Simulation summary

crystal; case; method; remark; segregation energy from a substitutional site in bulk HfO2 (negative if bound) [eV]
substitutional Al replacing Hf at the monoclinic HfO2 (-111) twin boundary; substituting on the most compressed Hf site, charge -1, one solute atom per 1.32 nm²; DFT (r2SCAN); "not checked against measurements; no finite-size charge correction; the two grains differ in potential"; -0.04